Computed values

At the PET-MAD-S 1.6 (machine-learned potential) level, tetragonal Hf2ZrNb2N5 (#107) (remark: without LO-TO splitting) shows a maximum zone-center phonon frequency (no LO-TO splitting) of 569 1/cm.
According to SevenNet-l3i5 (machine-learned potential), monoclinic BiGaO3 (#12) (remark: without LO-TO splitting) has a maximum zone-center phonon frequency (no LO-TO splitting) of 579 1/cm.